DFT results

When AuPo$_{2}$Rb in P4/mbm, No. 127 is calculated with HSE, the theoretical VBM–CBM gap is 0.83 eV.